DFT results

r2SCAN gives C incorporated interstitially at a (110) twin boundary (TB) in MnP-type NiSi (areal solute density 1.47 atoms/nm²) (remark: not checked against measurements) a segregation energy from the same sort of site in bulk NiSi (negative if bound) at the most stable site of -0.75 eV.